{"formula": "orthorhombic SiGe(100) slab", "sg": "#45", "case": "H-terminated 13.5 Å slab", "xc": "GGA-PBEsol", "E_surf with the bulk solid and H2 molecules as reference states [J m-2]": 0.241}
{"formula": "hexagonal-diamond Ge(0001) slab", "case": "H-terminated 6.6 Å slab", "xc": "rSCAN", "E_surf with the bulk solid and H2 molecules as reference states [J m-2]": 0.258}